First-principles data

We ran HLE17 on Ga$_{2}$Al$_{2}$As$_{3}$Bi (space group Cmm2, #35) and found that its theoretical smallest direct gap is 0.333 eV.

When Sr$_{2}$GeS$_{4}$ (space group P2$_{1}$/m, #11) is calculated with HSE06, the theoretical band-gap energy is 3.46 eV.

We ran r2SCAN on Hf$_{2}$N (space group P$\bar{3}$m1, #164) and found that its N(E) within ~0.2 eV of E$_{F}$ is 0.671 states/eV per atom, its average electron speed at the Fermi level is 3.484 10⁵ m/s, its Drude plasma energy ħω_p averaged over directions is 4.218 eV, its Drude ħω_p (ab-plane component) is 4.073 eV, its c-axis Drude plasma frequency is 4.496 eV and its directionally averaged resistivity–mean free path product is 11.67 10⁻¹⁶ Ω m².

We ran PBEsol on ordered Mg$_{0.5}$Zn$_{0.5}$S$_{0.5}$Se$_{0.5}$ (space group R3m, #160) (at 1.5 GPa) and found that its frequency of the lowest Γ-point optical mode (negative values denote imaginary frequencies) is 36.31 cm-1, its direction-averaged optical dielectric constant is 5.559, its n$_{avg}$ (long-wavelength limit, mean over directions) is 2.358 and its n$_{e}$ − n$_{o}$ is -0.051.

We ran rSCAN on HgSc4As4Se (space group R3m, #160) and found that its theoretical smallest direct gap is 1.706 eV.

We ran HSE06 on Rh$_{2}$AgSn (space group Fm$\bar{3}$m, #225) and found that its cell volume per atom is 15.7 Å³ per atom.

We ran r2SCAN on BaCaCu2AsP (space group C2/m) and found that its mass density is 5.285 g/cm3, its average nearest-neighbor distance is 2.642 Å, its unit cell dimension a is 18.58 Å, its cell length b is 4.168 Å, its cell parameter along the c axis is 7.228 Å and its cell angle beta (conventional cell) is 112.9 deg.

When PtSi (space group Pm$\bar{3}$m, #221) is calculated with r2SCAN (remark: without LO-TO splitting), the highest optical phonon frequency at Γ is 76 cm-1.